Calculated properties

formula; symmetry; functional; theoretical E_gap [eV]
orthorhombic Li2ZnF4; #74; HSEsol; 7.46